With r2SCAN+rVV10, we obtain for monoclinic B2F4 (P2_1/c) an electrons per atom (filled shells, B 2p) of 1.2, a band centre from the valence band top (filled shells, B 2p) of -4.07 eV, an electrons per atom (filled shells, F 2p) of 5.5 and a band centre from the valence band top (filled shells, F 2p) of -3.99 eV.